First-principles data

According to DFT (LDA), PbSiBi2 in R3m (on the lattice of PbGeBi2) has a mean NN distance of 2.980 angstrom and a mean bond length between the Si site and its 6 nearest neighbours of 2.924 angstrom.

At the DFT-PBE level, Fe11V4Hf5 in I4/m shows a formation energy from the elements of -0.14 eV/atom.

According to PET-MAD-S 1.6 (machine-learned potential), ScNa3I6 in Fm-3m (at 3 GPa) has a cell volume per atom of 35.9 Å³/atom.

At the DFT-PBE level, ZrOS in P2_13 shows an incompressibility of 131 GPa.